First-principles data

RPBE//rev-vdW-DF2 predicts that the dissociation of adsorbed CH<sub>3</sub>OH into adsorbed CH<sub>3</sub>O and H on Br-precovered Mo(321) (6.3 Br atoms per nm²) (slab cell with a surface area of 1.11 nm²) (remark: not checked against measurements) has a reaction energy (each species adsorbed separately) of -1.26 eV.
HSE06-D3(BJ)//r2SCAN+rVV10 predicts that the etch step (*Ge)GeBr3 + HF(g) + H2O(g) → *GeH + GeBr3F(g) + H2O(g) (HF breaking the last Ge-Ge back bond, with H2O as the proton's relay) on hydrogen-terminated germanium (111) with one Ge-H bond per top-layer atom (A<sub>cell</sub> = 1.25 nm²) (remark: its k-points omit Γ, so the gap may be too wide) has a lowest unoccupied level of the slab (after the step, with any gaseous product gone, relative to vacuum) of -3.05 eV.